Computed values

* homogeneous gas-phase protolytic reaction between GeCl4 and PH3 producing GeCl3PH2 and HCl: ωB97X-D3(BJ) r(Ge–P) for the bond formed in the first product 2.28 Å, MBO of the newly formed Ge–P bond in product 1 1.02, Hirshfeld atomic charge of germanium in product 1 0.35 e, length of the newly formed H–Cl bond in the second product 1.28 Å, MBO of the newly formed H–Cl bond in product 2 0.99